DFT results

- monoclinic Cr-Fe-Ni compound Cr₂Fe₃Ni₄ in C2/m, No. 12: GGA-PBEsol (remark: doubtful) formation energy 0.00 eV per atom
- orthorhombic Zr-Co-Cu compound Zr₂Co₂Cu in Immm, No. 71: RPA@r2SCAN formation energy -0.22 eV per atom
- tetragonal Sc-Zn compound Sc₂Zn in I4/mmm, No. 139: GGA-PBEsol formation energy -0.22 eV per atom
- orthorhombic cesium cadmium sulfide (Cs₂CdS₂) in Ibam, No. 72: MS0 (remark: doubtful: it includes the strain energy of another functional's geometry) formation energy -1.10 eV per atom